| formula | system | functional | remark | result |
|---|---|---|---|---|
| 2 Ga_Mg + 2 Li_Mg in 16-formula-unit rock-salt MgO | lowest-energy config. found, stress = 0, SG P4/mmm | r2SCAN+rVV10 | not checked against measurements | normalized projection of the VBM onto O atoms 0.97 |
| Ruddlesden-Popper Sr5Ti4O13 with 2 Al for Ti and 1 O vacancy in 2 formula units | lowest arrangement found, stress-free, space group C2 | r2SCAN+rVV10 | not checked against measurements | normalized projection of the VBM onto O atoms 0.98; Ti character of the CBM 0.95 |